Computed values

- hexagonal ScSn2 (space group #180): r²SCAN net magnetic moment μ 0.0 Bohr magnetons per atom
- orthorhombic Dy2Co2Sn (space group #71): r²SCAN volumetric mass density 9.39 g/cc, ΔE vs. competing phases 118 meV per atom, total DOS at the Fermi energy 0.63 per eV per atom
- orthorhombic Hf3TaO6 (space group #35), (110) surface: r²SCAN specific surface energy 1.7 J/m2
- rhombohedral Ga2CrTe3 (space group #160): r2SCAN+D4 (remark: the magnetic order is undecided) maximum local magnetic moment 3.68 μB, magnetisation μ0M 0.00 T, spin polarization ratio at the Fermi energy (absolute value) 0.00 %, ferromagnetic stabilization energy relative to the lowest competing magnetic order -2 meV per magnetic atom
- rhombohedral PbScS2 (space group #166): r²SCAN formation energy -1.5 eV atom⁻¹
- tetragonal strontium peroxide (space group #139): HSE06 calculated minimum direct band gap 4.59 eV, volumetric mass density 4.73 g/cc, ΔE vs. competing phases 27 meV per atom; vs measured: density 4.78 g/cm³ (tetragonal, 298 K)
- Al4BiSb3 (space group I-42m): r2SCAN+rVV10 calculated minimum direct band gap 1.33 eV
- orthorhombic ordered In0.25Al0.75Sb0.75As0.25 (space group #26): r²SCAN net magnetic moment μ 0.0 Bohr magnetons per atom